Computed values

Compound & Space group & System & Theory & Fundamental gap from one-shot GW on top of HSE06 including spin–orbit effects [eV] & Splitting between majority- and minority-spin CBMs (HSE06-based G0W0, SOC included) [eV] & Energy of the lowest unoccupied d state above the CBM (G0W0 on HSE06, with SOC) [eV] \\
\hline
FeMoO4 & C2/m, No. 12 & start: HSE06 & spin-polarised G₀W₀@HSE06 (with PBEsol+U's spin-orbit coupling added) & 1.69 & 0.00 & 0.00 \\